Calculated properties

formula; space group; case; method; remark; formation energy [eV]
In7P2As4Sb; R3m; neutral Sb-on-As antisite (site 3 of 4), 42-atom cell, from the pure elements; PBEsol; doubtful: it relaxed to a cell whose proportions differ from the given one's by over 8%; 0.40
Fe₈Nb₃Y; P3m1; neutral vacancy on the niobium sublattice (next to 12 Fe, 1 Nb and 3 Y), 36-site supercell, all Δμ = 0 relative to the elemental phases; r²SCAN; -; 2.05